Crystal, System, Theory, Remark, ¹⁷O quadrupole coupling constant [MHz], net spin within the atom's Voronoi cell [electrons]
sinoite (Si2N2O), "Va_O-Va_Si, charge 0, spin 1, about C1 symmetry, nucleus: O with 2 Si at 1.61 to 1.64 Å, 5.21 Å from the atom with the most spin", r2SCAN on HSE06 geometries, the ground state is unsure, -5.09, 0.012